DFT results

At the DFT-PBEsol level, Co$_5$PdAl$_6$ (space group Cmmm) (+1% strain applied along the [010] axis) shows a cell length a of 4.055 Å, a unit cell dimension b of 12.24 Å, a c lattice constant of 5.704 Å, a density of 6.602 g cm⁻³, a nearest-neighbor distance averaged over all atoms of 2.449 Å and a minimum first-shell distance around Al of 2.434 Å.
According to HSE06+D3, SbSe$_2$ (space group C2/m) (-1% equibiaxial strain in (001)) has a cell length a of 16.05 Å, a unit cell dimension b of 4.006 Å, a c lattice constant of 12.38 Å, a density of 5.670 g cm⁻³, a nearest-neighbor distance averaged over all atoms of 2.503 Å and a minimum first-shell distance around Se of 2.349 Å.
According to DFT-PBEsol, FeIr$_3$ (space group Pm$\bar{3}$m) has a cell length a of 3.769 Å, a density of 19.62 g cm⁻³, a nearest-neighbor distance averaged over all atoms of 2.665 Å, a minimum first-shell distance around Ir of 2.665 Å and a d$_{max}$ from Ir to its first coordination shell of 2.665 Å. Experimentally, FeIr3 (Pm-3m) has a = 3.792 Å (chengdeite) and a density of 19.3 g/cm³ (chengdeite, X-ray density).
According to DFT-PBEsol, NaBiS2 (space group I41/amd) (-0.5% uniaxial strain along [110]) has a cell length a of 5.618 Å, a c lattice constant of 11.62 Å, a density of 5.361 g cm⁻³, a nearest-neighbor distance averaged over all atoms of 2.800 Å, a minimum first-shell distance around S of 2.797 Å and a d$_{max}$ from S to its first coordination shell of 3.015 Å.